Simulation summary

FePSe (Immm), on the lattice of TiPSe / MS0 / magnetic moment: 0.8 μ_B/atom
Ba3Fe2MgO9 (P-3m1) / DFT-LDA / magnetic moment: 0.0 μ_B/atom
FeMn4Pd4Pt (P4mm) / AM05 (remark: not the ground state) / magnetic moment: 2.1 μ_B/atom
α-Fe2O3 (R-3c) / r2SCAN meta-GGA / magnetic moment: 2.0 μ_B/atom; vs measured: saturation moment per atom = 0.002 μB (α (hematite), in a saturating field, along perpendicular to [111], weak ferromagnetic moment of canted antiferromagnet)
LiNaO7V3 (Fmmm) / r2SCAN meta-GGA / magnetic moment: 0.0 μ_B/atom
Co4PtFe (Pmm2) / OFR2 / magnetic moment: 1.7 μ_B/atom
Cl2Cr (P21) / r2SCAN+rVV10 / magnetic moment: 0.0 μ_B/atom
KO8S2V (C2/m) / LDA+U / magnetic moment: 0.2 μ_B/atom